When interstitial Ta in Mg3CdTe4 (P-43m) (an ordered alloy, with the pure elements as reservoirs) is calculated with HSE06 (remark: a lower state may be missing; a hybrid suits this metal reservoir poorly; not checked against measurements), the formation energy with Fermi level at valence band top (charge -1) is 7.74 eV.

We ran r2SCAN+rVV10 with HSE06 band edges on Si on Te's site in Bi3SbTe6 (R-3m) (an ordered alloy, on the 6c site with 3 Bi neighbours at a mean 3.07 Å, in the growth that favours it most, with chemical potentials relative to the elements of -0.1 eV for Si and -0.22 eV for Te) (remark: not checked against measurements) and found that its formation energy with Fermi level at valence band top (charge +4) is 1.77 eV, its formation energy with Fermi level at valence band top (charge +3) is 2.33 eV, its formation energy with Fermi level at valence band top (charge +2) is 2.26 eV, its formation energy with Fermi level at valence band top (charge +1) is 2.69 eV, its formation energy with Fermi level at valence band top (charge 0) is 2.28 eV and its formation energy with Fermi level at valence band top (charge -1) is 2.81 eV.

We ran r2SCAN+rVV10 with HSE06 band edges on an interstitial Mg atom in tetragonal ordered Ga0.5Al0.5Sb (P-4m2, tetragonal) (ordered alloy, under the most favorable growth conditions for the defect, Δμ_Mg = -0.54 eV relative to the elemental phase) (remark: a lower state may be missing; not checked against measurements) and found that its formation energy with Fermi level at valence band top (charge +2) is 0.46 eV and its formation energy with Fermi level at valence band top (charge +1) is 1.30 eV.

We ran r2SCAN+rVV10 with HSE06 band edges on an interstitial Pt atom in 2H-MoS2 (P6_3/mmc, hexagonal) (optimal growth conditions for doping, Pt at -0.09 eV on a chemical-potential scale where the pure element is 0) (remark: a lower state may be missing; the defect may not keep this charge in a larger cell; not checked against measurements) and found that its formation energy with Fermi level at valence band top (charge -1) is 4.16 eV.

We ran r2SCAN with HSE06 band edges on an interstitial Au atom in tetragonal Zn2SnO4 (P4_122, tetragonal) (optimal growth conditions for doping, Au at 0 eV on a chemical-potential scale where the pure element is 0) (remark: a lower state may be missing; not checked against measurements) and found that its formation energy with Fermi level at valence band top (charge +2) is 0.50 eV, its formation energy with Fermi level at valence band top (charge +1) is 1.39 eV and its formation energy with Fermi level in mid gap is 3.02 eV.

When a F substitutional on Se in orthorhombic GeAsSe (Pnna, orthorhombic) (chemical potentials referenced to the elemental phases) is calculated with HSE06 (remark: not checked against measurements), the formation energy with Fermi level at valence band top (charge -1) is 0.01 eV.

When a B substitutional on Zn in orthorhombic ordered Mg0.5Zn0.5O (Pmc2_1, orthorhombic) (atomically ordered alloy, growth limit most favourable to defect formation, boron and zinc chemical potentials of -2.01 and 0 eV, respectively, measured from the elements) is calculated with r2SCAN with HSE06 band edges + a hydrogenic model with r2SCAN's band mass (remark: the host itself is unstable; the chemical potentials are unsure; not checked against measurements), the formation energy with Fermi level at valence band top (charge 0) is 2.23 eV.

We ran r2SCAN with HSE06 band edges on an interstitial Ag atom in rutile MgF2 (optimal growth conditions for doping, Ag at 0 eV on a chemical-potential scale where the pure element is 0) (remark: a lower state may be missing; an unsure finite-size correction; the guest may have taken a host atom's site; not checked against measurements) and found that its formation energy with Fermi level at valence band top (charge +2) is -2.99 eV.

We ran r2SCAN with HSE06 band edges on an Au substitutional on Cd in zinc blende CdS (F-43m, cubic) (growth conditions chosen to minimise the dopant's formation energy, chemical potentials of -0.08 eV (Au) and -1.44 eV (Cd) referenced to the elements) (remark: not checked against measurements) and found that its formation energy with Fermi level at valence band top (charge +2) is 1.12 eV.

When Au on Sb's site in orthorhombic Sb2Se3 (Pnma) (on the 4c site with 6 Se neighbours at a mean 2.95 Å, in the growth that favours it most, with chemical potentials relative to the elements of -0.17 eV for Au and -0.71 eV for Sb) is calculated with r2SCAN+rVV10 with HSE06 band edges (remark: not checked against measurements), the formation energy with Fermi level at valence band top (charge -2) is 2.10 eV and the formation energy with Fermi level in mid gap is 0.65 eV.

When a La substitutional on Zr in ordered Hf0.5Zr0.5O2 (Cmmm, orthorhombic) (growth conditions chosen to minimise the dopant's formation energy, chemical potentials of -8.08 eV (La) and -9.04 eV (Zr) referenced to the elements) is calculated with r2SCAN with HSE06 band edges (remark: the host itself is unstable; the chemical potentials are unsure; not checked against measurements), the formation energy with Fermi level at valence band top (charge +1) is 2.65 eV.

We ran r2SCAN+rVV10 with HSE06 band edges on a Pt substitutional on Pb in galena (PbS) (Fm-3m, cubic) (growth conditions chosen to minimise the dopant's formation energy, chemical potentials of -0.14 eV (Pt) and -0.44 eV (Pb) referenced to the elements) (remark: not checked against measurements) and found that its formation energy with Fermi level at valence band top (charge +2) is 1.58 eV, its formation energy with Fermi level at valence band top (charge +1) is 1.84 eV, its formation energy with Fermi level at valence band top (charge 0) is 1.85 eV, its formation energy with Fermi level at valence band top (charge -2) is 2.55 eV and its formation energy with Fermi level in mid gap is 1.75 eV.

When a Rh substitutional on Cd in hexagonal CdSe (growth conditions chosen to minimise the dopant's formation energy, chemical potentials of 0 eV (Rh) and -0.58 eV (Cd) referenced to the elements) is calculated with r2SCAN+rVV10 with HSE06 band edges (remark: not checked against measurements), the formation energy with Fermi level at valence band top (charge +2) is 1.31 eV, the formation energy with Fermi level at valence band top (charge +1) is 1.38 eV, the formation energy with Fermi level at valence band top (charge 0) is 1.82 eV, the formation energy with Fermi level at valence band top (charge -1) is 3.65 eV and the formation energy with Fermi level in mid gap is 1.82 eV.

When a Mo substitutional on Ga in cubic ordered Ga0.75Al0.25P (P-43m, cubic) (atomically ordered alloy, growth limit most favourable to defect formation, molybdenum and gallium chemical potentials of -0.47 and -0.1 eV, respectively, measured from the elements) is calculated with r2SCAN with HSE06 band edges (remark: not checked against measurements), the formation energy with Fermi level at valence band top (charge +2) is 2.15 eV, the formation energy with Fermi level at valence band top (charge +1) is 1.77 eV, the formation energy with Fermi level at valence band top (charge 0) is 2.86 eV, the formation energy with Fermi level at valence band top (charge -1) is 4.55 eV, the formation energy with Fermi level at valence band top (charge -2) is 7.16 eV and the formation energy with Fermi level at valence band top (charge -3) is 10.10 eV.

When Ce on Si's site in ZrSiO4 (I41/amd) (with the pure elements as reservoirs) is calculated with HSE06 (remark: a hybrid suits this metal reservoir poorly; not checked against measurements), the formation energy with Fermi level at valence band top (charge -3) is 19.35 eV.

We ran r2SCAN+rVV10 with HSE06 band edges on Sr on Bi's site in rhombohedral Bi2Te3 (R-3m) (in the growth that favours it most, with chemical potentials relative to the elements of -4.04 eV for Sr and -0.67 eV for Bi) (remark: not checked against measurements) and found that its formation energy with Fermi level at valence band top (charge -1) is 0.93 eV and its formation energy with Fermi level in mid gap is 0.51 eV.

We ran r2SCAN+rVV10 with HSE06 band edges on a Sn substitutional on Pb in rock salt PbSe (growth conditions chosen to minimise the dopant's formation energy, chemical potentials of -0.58 eV (Sn) and -0.96 eV (Pb) referenced to the elements) (remark: not checked against measurements) and found that its formation energy with Fermi level at valence band top (charge 0) is 0.12 eV and its formation energy with Fermi level in mid gap is 0.12 eV.

When interstitial Mn in cubic Y2O3 (Ia-3) (in the growth that favours it most, with chemical potentials relative to the elements of 0 eV for Mn) is calculated with r2SCAN with HSE06 band edges (remark: a lower state may be missing; not converged with the cell's size; the defect may not keep this charge in a larger cell; not checked against measurements), the formation energy with Fermi level at valence band top (charge -3) is 20.93 eV.

When a Pt substitutional on Al in cubic AlSb (F-43m, cubic) (growth conditions chosen to minimise the dopant's formation energy, chemical potentials of -1.91 eV (Pt) and -0.48 eV (Al) referenced to the elements) is calculated with r2SCAN+rVV10 with HSE06 band edges (remark: not checked against measurements), the formation energy with Fermi level at valence band top (charge +1) is 2.74 eV, the formation energy with Fermi level at valence band top (charge 0) is 3.16 eV, the formation energy with Fermi level at valence band top (charge -1) is 4.00 eV, the formation energy with Fermi level at valence band top (charge -2) is 5.34 eV, the formation energy with Fermi level at valence band top (charge -3) is 7.13 eV and the formation energy with Fermi level in mid gap is 3.12 eV.

We ran r2SCAN with HSE06 band edges on a Rh substitutional on Zn in cubic ZnSe (growth conditions chosen to minimise the dopant's formation energy, chemical potentials of -0.02 eV (Rh) and -0.85 eV (Zn) referenced to the elements) (remark: not checked against measurements) and found that its formation energy with Fermi level at valence band top (charge +2) is 0.97 eV, its formation energy with Fermi level at valence band top (charge +1) is 1.07 eV, its formation energy with Fermi level at valence band top (charge 0) is 1.59 eV, its formation energy with Fermi level at valence band top (charge -1) is 3.51 eV, its formation energy with Fermi level at valence band top (charge -2) is 6.28 eV and its formation energy with Fermi level in mid gap is 1.59 eV.

When an Ir substitutional on Al in monoclinic ordered Sc0.125Al0.875N (Cm, monoclinic) (ordered alloy, 2a site coordinated by 4 N at an average distance of 1.91 Å, under the growth conditions most favorable for this defect, Δμ_Ir = 0 eV and Δμ_Al = -2.23 eV relative to the elemental phases) is calculated with r2SCAN with HSE06 band edges (remark: the host itself is unstable; the chemical potentials are unsure; the defect may not keep this charge in a larger cell; an unsure finite-size correction; not checked against measurements), the formation energy with Fermi level at valence band top (charge +4) is 1.04 eV.

We ran r2SCAN+rVV10 with HSE06 band edges on Sn on As's site in Al4Sb3As (P-43m) (an ordered alloy, in the growth that favours it most, with chemical potentials relative to the elements of 0 eV for Sn and -1.22 eV for As) (remark: the defect may not keep this charge in a larger cell; not checked against measurements) and found that its formation energy with Fermi level at valence band top (charge +2) is 1.81 eV and its formation energy with Fermi level at valence band top (charge +1) is 1.17 eV.

We ran r2SCAN+rVV10 with HSE06 band edges on an interstitial Co atom in monoclinic As2Se3 (P2_1/c, monoclinic) (with Δμ_Co = 0 eV relative to the elemental phase) (remark: a lower state may be missing; not checked against measurements) and found that its formation energy with Fermi level at valence band top (charge +3) is -0.63 eV, its formation energy with Fermi level at valence band top (charge +2) is -0.93 eV, its formation energy with Fermi level at valence band top (charge +1) is -0.54 eV, its formation energy with Fermi level at valence band top (charge 0) is 0.77 eV, its formation energy with Fermi level at valence band top (charge -1) is 2.13 eV and its formation energy with Fermi level at valence band top (charge -2) is 4.07 eV.

We ran r2SCAN with HSE06 band edges on a C substitutional on Mg in cubic ordered Mg0.25Zn0.75Se (P-43m, cubic) (atomically ordered alloy, growth limit most favourable to defect formation, carbon and magnesium chemical potentials of 0 and -2.91 eV, respectively, measured from the elements) (remark: not checked against measurements) and found that its formation energy with Fermi level at valence band top (charge +2) is 2.63 eV, its formation energy with Fermi level at valence band top (charge +1) is 3.54 eV, its formation energy with Fermi level at valence band top (charge 0) is 4.93 eV, its formation energy with Fermi level at valence band top (charge -1) is 6.42 eV, its formation energy with Fermi level at valence band top (charge -2) is 8.77 eV and its formation energy with Fermi level in mid gap is 4.86 eV.

We ran r2SCAN+rVV10 with HSE06 band edges on a S substitutional on As in tetragonal ordered AlSb0.5As0.5 (P-4m2, tetragonal) (atomically ordered alloy, growth limit most favourable to defect formation, sulfur and arsenic chemical potentials of -2.1 and -1.22 eV, respectively, measured from the elements) (remark: not checked against measurements) and found that its formation energy with Fermi level at valence band top (charge +1) is -0.14 eV and its formation energy with Fermi level in mid gap is 0.53 eV.

We ran r2SCAN with HSE06 band edges + a hydrogenic model with r2SCAN's band mass on a Mg substitutional on Ga in cubic ordered Ga0.875Al0.125As (F-43m, cubic) (ordered alloy, 24g site, 4 As nearest neighbours at a mean 2.46 Å, under the growth conditions most favourable to the defect, Δμ_Mg = -1.28 eV, Δμ_Ga = -0.85 eV) (remark: not checked against measurements) and found that its formation energy with Fermi level at valence band top (charge 0) is 1.09 eV.

We ran r2SCAN+rVV10 with HSE06 band edges on an interstitial W atom in stibnite (Sb2S3) (optimal growth conditions for doping, W at -1.68 eV on a chemical-potential scale where the pure element is 0) (remark: a lower state may be missing; not checked against measurements) and found that its formation energy with Fermi level at valence band top (charge +5) is -1.27 eV, its formation energy with Fermi level at valence band top (charge +4) is -0.40 eV, its formation energy with Fermi level at valence band top (charge +3) is 0.48 eV, its formation energy with Fermi level at valence band top (charge +1) is 2.69 eV, its formation energy with Fermi level at valence band top (charge 0) is 3.77 eV and its formation energy with Fermi level at valence band top (charge -1) is 5.21 eV.

We ran r2SCAN with HSE06 band edges on a P substitutional on Al in MgAl2O4 spinel (Fd-3m, cubic) (growth conditions chosen to minimise the dopant's formation energy, chemical potentials of 0 eV (P) and -2.77 eV (Al) referenced to the elements) (remark: not checked against measurements) and found that its formation energy with Fermi level at valence band top (charge +2) is -4.83 eV, its formation energy with Fermi level at valence band top (charge +1) is 0.31 eV, its formation energy with Fermi level at valence band top (charge 0) is 4.46 eV and its formation energy with Fermi level in mid gap is 2.36 eV.

We ran r2SCAN with HSE06 band edges on an As substitutional on O in B-Nb2O5 (C2/c, monoclinic) (2-coordinate 8f site with Nb neighbors at d_mean = 1.94 Å, in the growth limit that most favors the defect, μ_As = 0 eV and μ_O = -3.19 eV taking the pure elements as zero) (remark: a lower state may be missing; an unsure finite-size correction; not checked against measurements) and found that its formation energy with Fermi level at valence band top (charge +7) is -16.70 eV and its formation energy with Fermi level in mid gap is -2.48 eV.

When an Ir substitutional on In in tetragonal ordered In0.5Al0.5P (P-4m2, tetragonal) (growth conditions chosen to minimise the dopant's formation energy, chemical potentials of -1.21 eV (Ir) and -0.12 eV (In) referenced to the elements) is calculated with r2SCAN with HSE06 band edges (remark: not checked against measurements), the formation energy with Fermi level at valence band top (charge +2) is 1.89 eV, the formation energy with Fermi level at valence band top (charge +1) is 2.19 eV, the formation energy with Fermi level at valence band top (charge 0) is 3.01 eV, the formation energy with Fermi level at valence band top (charge -1) is 4.40 eV, the formation energy with Fermi level at valence band top (charge -2) is 6.40 eV and the formation energy with Fermi level in mid gap is 3.01 eV.